Computed values

When a (100)-oriented surface of NiAu2In (No. 139) (film thickness 8.1 Å) is calculated with r2SCAN, the mean distance to the closest neighbouring atom is 2.714 angstrom, the distance between the top and bottom atomic planes of the slab is 7.004 angstrom and the minimum interatomic distance is 2.575 angstrom.